Crystal, Symmetry, System, Method, Calculated smallest direct gap [eV], measured
HgSe, P3_221, "+2.4% strain along [1-100], no Poisson relaxation", DD-r2SCANH, 2.283, unstrained HgSe (F-43m): band gap 0.0 eV (zero-gap material)